Crystal & Case & Method & Remark & Reaction energy of the ligand's uptake [eV] \\
\hline
MgF$_{2}$(110) surface & reaction Mg* + TMEDA(g) → Mg(TMEDA)* (TMEDA = tetramethylethylenediamine) at a top Mg atom (originally bonded to 5 F), lateral cell area of 1.58 nm² & rev-vdW-DF2//r2SCAN+rVV10 & not checked against measurements & -1.88 \\
HfF$_{4}$(100) plus one HfF$_{4}$ unit & reaction Hf* + pyridine(g) → Hf(py)* (py = pyridine) at the added Hf atom (originally bonded to 6 F), lateral cell area of 1.52 nm² & RPBE//r2SCAN+rVV10 & not checked against measurements & -0.43 \\
ZnF$_{2}$(110) surface & reaction Zn* + F* + CH3OH(g) → Zn(OCH3)* + HF(g) at a top Zn atom (originally bonded to 5 F), lateral cell area of 1.65 nm² & RPBE//r2SCAN+rVV10 & not checked against measurements & 0.29 \\
m-ZrO$_{2}$($\bar{1}$11) fluorinated to 18.0 F per nm² & reaction ZrH* + F* + SiH4(g) → ZrH2* + SiH3F(g) at a top Zr atom (originally bonded to already come out onto the surface, 6.4 Å from its site, and has 6 F), reconstructed surface, 1.33 nm² cell & ωB97M-V//r2SCAN+rVV10 & not checked against measurements; includes a rearrangement of the surface; the surface has many rebuilt forms, and lower ones may exist; the surface is metastable, as it has a lower form & 0.78 \\
adsorbate-free β-Ga$_{2}$O$_{3}$(010) & reaction Ga* + CF3COOH(g) → Ga(CF3COO)* + H* (on O) at a top Ga atom (originally bonded to 3 O), lateral cell area of 1.37 nm² & r2SCAN+rVV10 & not checked against measurements; the surface is metastable, as it has a lower form & -3.49 \\
ScF$_{3}$(100) surface at a six-coordinate site & reaction ScCl* + F* + HCl(g) → ScCl2* + HF(g) at a top Sc atom (originally bonded to 6 F), lateral cell area of 1.62 nm² & RPBE//r2SCAN+rVV10 & not checked against measurements & 0.61 \\
five-coordinate site of α-AlF$_{3}$(01$\bar{1}$2) & reaction AlCl2* + F* + SiCl4(g) → AlCl3* + SiFCl3(g) at a top Al atom (originally bonded to 5 F), lateral cell area of 1.92 nm² & HSE06-D3(BJ)//r2SCAN+rVV10 & not checked against measurements; a state may be metastable & 1.05 \\
bare amorphous HfO$_{2}$ surface & reaction Hf(hfac)2* + Hhfac(g) → Hf(hfac)3* + H* (on O) at a top Hf atom (originally bonded to 5 O), lateral cell area of 1.19 nm² & HSE06-D3(BJ)//r2SCAN+rVV10 & not checked against measurements; a state may be metastable; crowded by its periodic images; one patch of a glass that a learned potential made & -1.25 \\